Computed values

1. bixbyite indium oxide, interstitial F, charge 0, spin 1/2, about C1 symmetry, nucleus: In with 5 O at 2.11 to 2.21 Å and 1 F at 2.12 Å, 3.16 Å from the atom with the most spin: r2SCAN on HSE06 geometries (remark: the isotropic part lacks core polarization) indium-115 isotropic HFC constant -10.1 MHz, ¹¹⁵In dipolar hyperfine coupling T (A∥ = A_iso + 2T) -0.31 MHz